* SiH(OCH3)3 + SiH4 → SiH2(OCH3)2 + SiH3OCH3 (gas-phase ligand exchange): transition-state theory with Eckart tunneling on ωB97M-V//ωB97X-D3(BJ) (remark: not checked against measurements; part of the path wasn't followed, so the barrier may be higher) log10 of the bimolecular rate constant in cm³/(molecule·s) at 100 °C (high-pressure limit) -29.7, log10 of the bimolecular rate constant in cm³/(molecule·s) at 200 °C (high-pressure limit) -26.4, log10 of the bimolecular rate constant in cm³/(molecule·s) at 300 °C (high-pressure limit) -24.2, log10 of the bimolecular rate constant in cm³/(molecule·s) at 400 °C (high-pressure limit) -22.6
* second transition state in the aqueous acid hydrolysis of the Si-O bond of SiF3-OSiH3 (a cluster model of SiO2) by H3O⁺, no further explicit waters, etchant at 1 mol/L, associative path; at this point: Si-O breaks and H transfer: B3LYP-D4/C-PCM Si–O distance to the leaving group 2.613 Å, magnitude of the unstable-mode frequency 134 1/cm